DFT results

Ta5Nb2Ni6 (R-3m) / mBEEF (remark: doubtful: it includes the strain energy of another functional's geometry) / formation enthalpy -0.26 eV per atom
CsRb3Gd4Se8 (#166) / PBEsol / formation enthalpy -1.75 eV per atom
PdNi5 (P-3m1) / WC (remark: doubtful: it includes the strain energy of another functional's geometry) / formation enthalpy 0.07 eV per atom
SnCdPbTe<sub>3</sub> (Imm2) / vdW-DF2 (remark: doubtful: it includes the strain energy of another functional's geometry) / formation enthalpy -0.27 eV per atom
In3TeSeS2 (P-1, No. 2) / PET-OMat-S (machine-learned potential) / formation enthalpy -0.43 eV per atom
Li<sub>2</sub>NaSb (Fm-3m) / PBEsol / formation enthalpy -0.59 eV per atom
Ga<sub>3</sub>Al<sub>3</sub>IrCa (P4mm) / HSE06 (remark: doubtful: it includes the strain energy of another functional's geometry) / formation enthalpy -0.50 eV per atom
TmMg (Pm-3m) / MACE-MPA-0 (machine-learned potential) / formation enthalpy -0.06 eV per atom